First-principles data

Compound, Space group, Method, ε2^inter(3 eV), ε2^inter(5 eV)
Al₂PtRhCo₂Mn₂, "P4̄m2, no. 115", r2SCAN meta-GGA, 17, 8.0